{"compound": "ordered CdSiSb1.5As0.5", "space_group": "C2", "method": "HSE06", "mean separation ⟨d⟩ between arsenic and its 4 closest neighbors [Å]": 2.530, "mean separation ⟨d⟩ between antimony and its 4 closest neighbors [Å]": 2.697}
{"compound": "In6Ga6As11P", "space_group": "Amm2", "method": "HSE06", "mean separation ⟨d⟩ between arsenic and its 4 closest neighbors [Å]": 2.564}
{"compound": "HfZrTiNi4As4", "space_group": "Pm", "method": "r2SCAN", "mean separation ⟨d⟩ between arsenic and its 4 closest neighbors [Å]": 2.407}
{"compound": "ordered Ga0.5Al0.5As0.125P0.125Sb0.75", "space_group": "Cm", "method": "r2SCAN", "mean separation ⟨d⟩ between arsenic and its 4 closest neighbors [Å]": 2.556, "mean separation ⟨d⟩ between phosphorus and its 4 closest neighbors [Å]": 2.485}
{"compound": "In5GaAsPSb4", "space_group": "Cm", "method": "r2SCAN", "mean separation ⟨d⟩ between arsenic and its 4 closest neighbors [Å]": 2.646, "mean separation ⟨d⟩ between phosphorus and its 4 closest neighbors [Å]": 2.613}
{"compound": "In2AsPS6", "space_group": "Imm2", "method": "HSE06", "mean separation ⟨d⟩ between arsenic and its 4 closest neighbors [Å]": 2.170}
{"compound": "Ac2Cd2AsPO2", "space_group": "Imma", "method": "r2SCAN", "mean separation ⟨d⟩ between arsenic and its 4 closest neighbors [Å]": 2.767}
{"compound": "In4Al2P2SbAs3", "space_group": "Pm", "method": "r2SCAN", "mean separation ⟨d⟩ between arsenic and its 4 closest neighbors [Å]": 2.591, "mean separation ⟨d⟩ between antimony and its 4 closest neighbors [Å]": 2.742}
{"compound": "Al8AsP3Sb4", "space_group": "C2", "method": "HSE06", "mean separation ⟨d⟩ between arsenic and its 4 closest neighbors [Å]": 2.463, "mean separation ⟨d⟩ between phosphorus and its 4 closest neighbors [Å]": 2.396}
{"compound": "Bi3AsSe3O4", "space_group": "Amm2", "method": "r2SCAN", "mean separation ⟨d⟩ between arsenic and its 4 closest neighbors [Å]": 1.991}
{"compound": "HfZrTiNi4AsP3", "space_group": "Pm", "method": "r2SCAN", "mean separation ⟨d⟩ between arsenic and its 4 closest neighbors [Å]": 2.406, "mean separation ⟨d⟩ between phosphorus and its 4 closest neighbors [Å]": 2.315}
{"compound": "ordered In0.75Al0.25Sb0.25As0.75", "space_group": "Amm2", "method": "r2SCAN", "mean separation ⟨d⟩ between arsenic and its 4 closest neighbors [Å]": 2.624}
{"compound": "Ca2BiAsO6", "space_group": "Cmc2_1", "method": "r2SCAN", "remark": "doubtful: two programs disagree under PBEsol", "mean separation ⟨d⟩ between arsenic and its 4 closest neighbors [Å]": 1.705}
{"compound": "CdAl4SbAs3Se", "space_group": "Pm", "method": "HSE06", "mean separation ⟨d⟩ between arsenic and its 4 closest neighbors [Å]": 2.491}
{"compound": "ordered CdGeP0.5As1.5", "space_group": "C2", "method": "PBEsol", "mean separation ⟨d⟩ between arsenic and its 4 closest neighbors [Å]": 2.536}
{"compound": "ordered Ga0.2Al0.8P0.4Sb0.4As0.2", "space_group": "C2", "method": "HSE06", "mean separation ⟨d⟩ between arsenic and its 4 closest neighbors [Å]": 2.468, "mean separation ⟨d⟩ between antimony and its 4 closest neighbors [Å]": 2.612}